With r2SCAN meta-GGA, we obtain for Y3Ag3Si2Ge in P-62m an energy of formation of -0.68 eV per atom.
Calculations on CaMgAg2Au3 in C2 with PET-OMAD-S (machine-learned potential) yield a bulk modulus of 89 GPa.
With DFT (PBEsol), we obtain for Mn3Co7 in P4/mmm (remark: not the ground state; doubtful) a density of states within about 0.2 eV of the Fermi level of 1.262 states/eV per atom, a spin polarisation near the Fermi level of -33.36 %, a shear modulus (Hill average) of 148.7 GPa, a Young's modulus (Hill average) of 374.9 GPa, an elastic constant C11 of 495.8 GPa and an elastic constant C12 of 75.17 GPa.
With HSE06 hybrid DFT, we obtain for the (11-20) facet of Na2AgAuTe2 in P-6m2 (9.3-Å-thick slab) a theoretical band gap of 2.76 eV.
Calculations on YNi3AlTl in Imma with PET-OMat-S (machine-learned potential) yield a transverse speed of sound in a polycrystal of 2.509 km/s and an elastic Debye temperature of 328.0 K.
Calculations on Mg substituting for Ni in Ni2InO4 in I41/amd (1 in 8) with r2SCAN meta-GGA yield a substitution energy of -3.67 eV.
Calculations on a V_{Zn} (q = 0) center (site 3 of 4) in Zn7SSe6 in Imm2 (28-atom supercell, elemental reference states) with DFT (PBEsol) yield a defect formation energy of 3.21 eV.
Calculations on TiRu3P2 in Pmc2_1 with MS2 yield a density of states within about 0.4 eV of the Fermi level of 0.379 states/eV per atom.
Calculations on the (11-20) surface of PbSnTe2 in R-3m (9.0 Å film) with r2SCAN meta-GGA yield an electron affinity of 3.80 eV.
Calculations on the (100) facet of AgPSe in Pnma (18.4-Å-thick slab) with MS-PBEl yield a density of states within about 0.2 eV of the Fermi level of 0.126 states/eV per atom.
Calculations on the (101) facet of Zr4AuGe in P4/mcc (8.4-Å-thick slab) with r2SCAN meta-GGA yield a mean distance to the nearest neighbour of 2.783 Å, a distance between the film's outermost nuclei of 6.770 Å and a shortest distance between two atoms of 2.652 Å.
Calculations on a potassium substitutional on titanium in anti-rutile Ti2N (1 in 16) with r2SCAN meta-GGA yield a lattice constant a of 5.013 Å, a lattice constant c of 3.058 Å, a mean distance from the doped site to its 3 nearest neighbours of 2.387 Å and a change in volume per atom of 4.299 %.
Calculations on Si2AsNO in P2_1 with HSE06+BSE yield a median energy of the optical transitions of 5.872 eV.
Calculations on the (110) surface of Nb3Ni2 in I4/mmm (4.5 Å film) with DFT (PBEsol) yield a density of states within about 0.2 eV of the Fermi level of 1.226 states/eV per atom.
Calculations on the (010) surface of BeZn2S3 in Imm2 (16.5 Å film) with r2SCAN meta-GGA yield a surface energy of 0.60 J/m².
With DFT (PBEsol), we obtain for Mn3Fe6CoNi5 in Cm (remark: doubtful) a density of 9.148 g/cm³, a mean distance to the nearest neighbour of 2.428 Å, a lattice constant a of 4.223 Å, a lattice constant b of 7.313 Å, a lattice constant c of 10.12 Å and a β of the conventional cell of 98.03 °.